Calculated properties

When the recoil ejection of Ni from the surface of bare NiSi(010), in the setting Pnma, whose b is the shortest axis (kick along the outward normal to the Ni atom, which has 3 Ni-Ni and 4 Ni-Si bonds to the surface and lies 0.03 Å below the highest atom, 1.13 nm² cell at 0 K, one trajectory after a recoil of 7.637 eV) is calculated with r2SCAN molecular dynamics, the Ni height change z(109.9 fs) − z(0) is 3.54 angstrom, the Ni height change z(141.7 fs) − z(0) is 4.02 angstrom and the Ni height change z(185.42 fs) − z(0) is 4.51 angstrom.